Simulation summary

| formula | case | theory | resistivity–mean free path product for transport along a, constant-λ approximation [×10⁻¹⁶ Ω m²] | ρλ along the b axis at constant λ [×10⁻¹⁶ Ω m²] | product of bulk resistivity and electron mean free path for current along c, with constant mean free path [×10⁻¹⁶ Ω m²] | product of bulk resistivity and electron mean free path ρ0λ (constant λ, conductivity averaged over directions) [×10⁻¹⁶ Ω m²] |
|---|---|---|---|---|---|---|
| koutekite (Cu5As2) | relaxed using the r2SCAN functional, c the shortest axis and b the longest | r²SCAN + SOC | 13.2 | 14.4 | 14.6 | 14.1 |